DFT results

Calculations on an isolated sheet of PbHgSe2 (lead mercury selenide) (under an in-plane biaxial strain of -0.75%) with PBEsol yield an electron affinity of 5.2 eV.